{"compound": "wurtzite-derived Mg2SbN3", "system": "(100) slab, Mg-terminated, with N beneath, from the bulk band edges", "method": "r2SCAN", "electron affinity [eV]": 3.04}
{"compound": "inverse spinel Zn2SnO4", "space_group": "Imma", "system": "(110) surface, ending in half a plane of Zn over ZnSnO4, from the bulk band edges", "method": "r2SCAN", "electron affinity [eV]": 4.54, "experimental value": "Zn2SnO4 (Fd-3m): electron affinity 4.33 eV"}
{"compound": "rhombohedral RbYO2", "space_group": "R-3m", "system": "(0001) slab, terminated by half a plane of Rb, with O beneath, from the bulk band edges", "method": "r2SCAN", "remark": "The ionisation energy lies outside the usual range, so it may be wrong", "electron affinity [eV]": -2.57}
{"compound": "1T-HfSe2", "space_group": "P-3m1", "system": "(0001) surface, ending in Se over Hf, from the bulk band edges", "method": "HSE06", "electron affinity [eV]": 4.90}